Calculated properties

Task: estimate the r2SCAN+rVV10 result for Y2ZnSe4 (Pnma).
Answer: density 4.92 g/cm³ and cohesive energy 4.80 eV/atom

Task: estimate the vdW-DF-cx result for orthorhombic Bi2RhCo (No. 25).
Answer: calculated band gap 0.0 eV

Q: What does r²SCAN give for Mg2MnAl3 (Cmcm)?
A: The volume is 17 Å³/atom.

Q: What does r²SCAN give for tetragonal Fe5WB2(001) surface (No. 140)?
A: The surface energy is 1.1 J/m2.